Calculated properties

Formula & Space group & Theory & Resistivity times mean free path, ρλ (in the basal plane) [10⁻¹⁶ Ω m²] & Resistivity times mean free path, ρλ (along c) [10⁻¹⁶ Ω m²] \\
\hline
rhombohedral MoRu & R$\bar{3}$m & DFT (PBE) & 4.228 & 6.332 \\